Task: estimate the PBE result for Nb2CoFeS2 (Pm, No. 6).
Answer: average nearest-neighbor distance at the 7-coordinate Fe site 2.563 Å